- the aqueous cleavage of the Si-Ge bond of Si(GeH3)F2-GeH3 (a cluster model of SiGe) by F⁻, 3 further explicit waters, etchant at 1 mol/L, associative path: r²SCAN-D4/SMD//B3LYP-D4 (remark: this method missed its lab check) relative free energy of the product complex (PC) at 25 °C, with the sum of the isolated reactants set to zero -104.6 kJ mol⁻¹
- F⁻-induced Ti–O bond scission in the TiO2 model cluster TiF3-OTi(OH)3 in water, 3 further explicit waters, etchant at 1 mol/L, a path on which the metal first binds the new group: ωB97M-V/SMD//B3LYP-D4 (remark: this method missed its lab check; includes the metal's uptake of water; the metal may hold too few waters; forms with a further bridge, which can be much lower, were left out) relative free energy of the product complex (PC) at 25 °C, with the sum of the isolated reactants set to zero -27.4 kJ mol⁻¹
- H3O⁺-mediated Si–N hydrolysis in the SiN_x cluster model Si(NH2)3-NH2 in aqueous acid, 3 further explicit waters, etchant at 1 mol/L, associative path: DLPNO-CCSD(T)/CBS//B3LYP-D4 plus ωB97M-V/SMD solvation (remark: this method missed its lab check) relative free energy of the product complex (PC) at 25 °C, with the sum of the isolated reactants set to zero -134.4 kJ mol⁻¹
- breaking of the Si-O bond in a cluster model of SiO2, SiF3-OSi(OH)3, on reaction with H2SO4 in the aqueous phase, 3 further explicit waters, etchant at 1 mol/L, its parts already together, associative path: PBE0-D3(BJ)/SMD//B3LYP-D4 (remark: this method missed its lab check) relative free energy of the product complex (PC) at 25 °C, with the sum of the isolated reactants set to zero 37.7 kJ mol⁻¹
- aqueous cleavage of the Si-Si bond of Si(OSiH3)(SiH3)(OH)-SiH3 (a cluster model of silicon with oxygen) by HF2⁻, 3 further explicit waters, etchant at 1 mol/L, associative path: ωB97M-V/SMD//B3LYP-D4 (remark: this method missed its lab check) relative free energy of the product complex (PC) at 25 °C, with the sum of the isolated reactants set to zero -124.0 kJ mol⁻¹
- F⁻-induced Ge–Si bond scission in the SiGe model cluster Ge(SiH3)(OH)2-SiH3 in water, 4 further explicit waters, etchant at 1 mol/L, associative path: r²SCAN-D4/SMD//B3LYP-D4 (remark: this method missed its lab check) relative free energy of the product complex (PC) at 25 °C, with the sum of the isolated reactants set to zero -3.2 kJ mol⁻¹
- the aqueous cleavage of the Al-Sb bond of Al(OH)2(H2O)-SbH2 (a cluster model of AlSb) by HBr, 3 further explicit waters, etchant at 1 mol/L, its parts already together, a path on which the metal first binds the new group: LC-ωPBE-D3(BJ)/SMD//B3LYP-D4 (remark: this method missed its lab check; includes the metal's uptake of water; the metal may hold too few waters) relative free energy of the product complex (PC) at 25 °C, with the sum of the isolated reactants set to zero -72.6 kJ mol⁻¹
- Si–O scission by OH⁻(aq) at the Si(OH)2-O linkage of the ring cluster Si(OH)2O(SiH2O) representing strained SiO2, 3 further explicit waters, etchant at 1 mol/L, associative path: PBE0-D3(BJ)/SMD//B3LYP-D4 (remark: this method missed its lab check) relative free energy of the product complex (PC) at 25 °C, with the sum of the isolated reactants set to zero -115.9 kJ mol⁻¹
- OH⁻-induced Si–Si cleavage of SiH(SiH3)(OH)-SiH3 in water (cluster model for Si), 3 further explicit waters, etchant at 1 mol/L, associative path: r²SCAN-D4/SMD//B3LYP-D4 (remark: this method missed its lab check) relative free energy of the product complex (PC) at 25 °C, with the sum of the isolated reactants set to zero -97.3 kJ mol⁻¹
- silicon nitride Si-N scission by HF2⁻ with NH4⁺ (aqueous, cluster model Si(NH2)3-NH2), 3 further explicit waters, etchant at 1 mol/L, its parts already together, associative path: ωB97M-V/SMD//B3LYP-D4 (remark: this method missed its lab check) relative free energy of the product complex (PC) at 25 °C, with the sum of the isolated reactants set to zero -83.5 kJ mol⁻¹
- Si-Si scission by HF(aq) (Si model cluster: Si(OH)3-SiH3), 4 further explicit waters, etchant at 1 mol/L, associative path: PBE0-D3(BJ)/SMD//B3LYP-D4 (remark: this method missed its lab check) relative free energy of the product complex (PC) at 25 °C, with the sum of the isolated reactants set to zero -95.1 kJ mol⁻¹
- NH3-assisted hydrolysis of the Si–N bond in the silicon nitride cluster model SiF3-N(SiH3)2 in aqueous solution, 3 further explicit waters, etchant at 1 mol/L, associative path: LC-ωPBE-D3(BJ)/SMD//B3LYP-D4 (remark: this method missed its lab check) relative free energy of the product complex (PC) at 25 °C, with the sum of the isolated reactants set to zero -65.4 kJ mol⁻¹
- aqueous cleavage of the B-N bond of B(OH)2-NHB(NH2)2 (a cluster model of boron nitride) by HF with H3O⁺, 3 further explicit waters, etchant at 1 mol/L, its parts already together, associative path: LC-ωPBE-D3(BJ)/SMD//B3LYP-D4 (remark: this method missed its lab check) relative free energy of the product complex (PC) at 25 °C, with the sum of the isolated reactants set to zero -42.6 kJ mol⁻¹
- breaking of the Al-Sb bond in a cluster model of AlSb, Al(OH)2(H2O)-SbH2, on reaction with H3PO4 in the aqueous phase, 3 further explicit waters, etchant at 1 mol/L, a path on which the metal first binds the new group: LC-ωPBE-D3(BJ)/SMD//B3LYP-D4 (remark: this method missed its lab check; includes the metal's uptake of water; the metal may hold too few waters) relative free energy of the product complex (PC) at 25 °C, with the sum of the isolated reactants set to zero -106.4 kJ mol⁻¹
- F⁻-induced Si–Sn bond scission in the SiGeSn model cluster SiF3-SnH3 in water, 3 further explicit waters, etchant at 1 mol/L, associative path: r²SCAN-D4/SMD//B3LYP-D4 (remark: this method missed its lab check) relative free energy of the product complex (PC) at 25 °C, with the sum of the isolated reactants set to zero -114.2 kJ mol⁻¹
- HF-promoted aqueous hydrolysis of the Si-Si bond of Si(SiH3)F2-SiH3 (Si cluster model), 3 further explicit waters, etchant at 1 mol/L, associative path: ωB97M-V/C-PCM//B3LYP-D4 (remark: this method missed its lab check) relative free energy of the product complex (PC) at 25 °C, with the sum of the isolated reactants set to zero -93.5 kJ mol⁻¹
- the aqueous cleavage of the Si-O bond of Si(OSiH3)3-OH (a cluster model of SiO2) by H3PO4, 3 further explicit waters, etchant at 1 mol/L, associative path: LC-ωPBE-D3(BJ)/SMD//B3LYP-D4 (remark: this method missed its lab check) relative free energy of the product complex (PC) at 25 °C, with the sum of the isolated reactants set to zero 10.2 kJ mol⁻¹
- the aqueous cleavage of the Si-O bond of Si(OH)F2-OSi(OH)3 (a cluster model of SiO2) by HF2⁻, 3 further explicit waters, etchant at 1 mol/L, associative path: r²SCAN-D4/SMD//B3LYP-D4 (remark: this method missed its lab check) relative free energy of the product complex (PC) at 25 °C, with the sum of the isolated reactants set to zero -32.5 kJ mol⁻¹
- aqueous cleavage of the Si-Si bond of Si(OH)-Si under the dimer of a nine-atom cage cut from Si(100) and capped with H (a cluster model of silicon) by F⁻, 3 further explicit waters, etchant at 1 mol/L, associative path: PBE0-D3(BJ)/SMD//B3LYP-D4 (remark: this method missed its lab check) relative free energy of the product complex (PC) at 25 °C, with the sum of the isolated reactants set to zero -36.3 kJ mol⁻¹
- aqueous-phase oxidation of Ge(OH)2F-SiH3 (a model cluster for SiGe) with H2O2 at the Ge-Si bond, 3 further explicit waters, etchant at 1 mol/L, multistep oxidation: LC-ωPBE-D3(BJ)/SMD//B3LYP-D4 (remark: this method missed its lab check) relative free energy of the product complex (PC) at 25 °C, with the sum of the isolated reactants set to zero -413.9 kJ mol⁻¹
- Si–O bond-breaking reaction between H3PO4 and the borosilicate glass model anion Si(OH)3-OB(OH)3⁻ under aqueous conditions, 3 further explicit waters, etchant at 1 mol/L, associative path: ωB97M-V/C-PCM//B3LYP-D4 (remark: this method missed its lab check) relative free energy of the product complex (PC) at 25 °C, with the sum of the isolated reactants set to zero -20.7 kJ mol⁻¹
- the aqueous oxidation of the Ge-Si bond of Ge(SiH3)F2-SiH3 (a cluster model of SiGe) by H2O2, 3 further explicit waters, etchant at 1 mol/L, multistep oxidation: PBE0-D3(BJ)/SMD//B3LYP-D4 (remark: this method missed its lab check; a structure keeps a stray imaginary mode) relative free energy of the product complex (PC) at 25 °C, with the sum of the isolated reactants set to zero -411.0 kJ mol⁻¹
- aqueous Si–N hydrolysis of the Si(NHSiH3)2F-NHSiH3 cluster model of SiN_x with water as the attacking species, 3 further explicit waters, in pure water, associative path: ωB97M-V/C-PCM//B3LYP-D4 (remark: this method missed its lab check) relative free energy of the product complex (PC) at 25 °C, with the sum of the isolated reactants set to zero -21.8 kJ mol⁻¹
- Si-Si scission by NH3(aq) (Si model cluster: Si(SiH3)(OH)2-SiH3), 3 further explicit waters, etchant at 1 mol/L, associative path: ωB97M-V/SMD//B3LYP-D4 (remark: this method missed its lab check) relative free energy of the product complex (PC) at 25 °C, with the sum of the isolated reactants set to zero -62.8 kJ mol⁻¹